Calculated properties

crystal	system	method	remark	O 1s core-level shift (CLS) from the mean O binding energy in the pristine film [eV]
amorphous Ga2O3	O atom (of a hydroxyl; neighbours Ga at 1.88 Å (which has 4 O), Ga at 1.96 Å (5 O); H at 0.982 Å; 0.98 Å from the defect) at interstitial H (charge +1; as a hydroxyl; nearest metals Ga at 2.5 Å, Ga at 2.5 Å, Ga at 2.7 Å, Ga at 2.9 Å and Ga at 3.1 Å)	LAK ΔSCF on r2SCAN geometries	a learned potential made the glass; without the cell's charged background, about 0.2 eV higher per unit of positive charge	1.72